1. ScZrV2P2 (I4mm, #107): GGA-PBEsol lowest optical phonon at the zone centre (negative if imaginary) 174.9 cm⁻¹